| compound | case | functional | remark | vertical ionization energy from occupied level 7 (counted from the HOMO, degenerate levels as one) [eV] | vertical ionization energy from occupied level 8 (counted from the HOMO, degenerate levels as one) [eV] | vertical ionization energy from occupied level 9 (counted from the HOMO, degenerate levels as one) [eV] | vertical ionization energy from occupied level 10 (counted from the HOMO, degenerate levels as one) [eV] | vertical ionization energy from occupied level 11 (counted from the HOMO, degenerate levels as one) [eV] | vertical ionization energy from occupied level 12 (counted from the HOMO, degenerate levels as one) [eV] |
|---|---|---|---|---|---|---|---|---|---|
| gaseous SiF2(NH2) | name: amidodifluorosilicon | G0W0@ωB97X-D3(BJ)//ωB97X-D3(BJ) | not checked against measurements | 16.4 | 16.7 | 17.1 | 17.2 | 18.1 | 19.5 |